Cd3SeSTe (space group C2221, No. 20)
functional: DFT (PBEsol)
effective mass of electrons: 0.06 m_e

SrYCuSe3 (space group Cmcm)
functional: vdW-DF-cx
effective mass of electrons: 0.64 m_e

Zn2Mg2SeTe3 (space group R3m)
functional: r2SCAN+D3(BJ)
effective mass of electrons: 0.15 m_e

MgHfIrTl (space group F-43m)
functional: rSCAN
effective mass of electrons: 1.02 m_e

AuPbCl3 (space group Pm)
functional: TASK
remark: doubtful
effective mass of electrons: 1.66 m_e

Sc2In3N5 (space group Imm2)
functional: DFT (PBEsol)
effective mass of electrons: 0.25 m_e

LaY2Tl3Se6 (space group C2/m, No. 12)
functional: r2SCAN meta-GGA
remark: doubtful
effective mass of electrons: 0.80 m_e

Sr6S5Se (space group C2/m, No. 12)
functional: r2SCAN+D3(BJ)-ATM
remark: doubtful
effective mass of electrons: 0.41 m_e

Na3LiBe2S4 (space group Cm, No. 8)
functional: DFT (PBEsol)
effective mass of electrons: 0.34 m_e

Cs3Sc2AlSb3H3 (space group R3)
functional: DFT-LDA
effective mass of electrons: 1.02 m_e

KLaBaF6 (space group P3)
functional: HSE06 hybrid DFT
effective mass of electrons: 0.64 m_e

Mg3Cd2ZnO6 (space group Amm2, No. 38)
functional: mTASK
effective mass of electrons: 0.36 m_e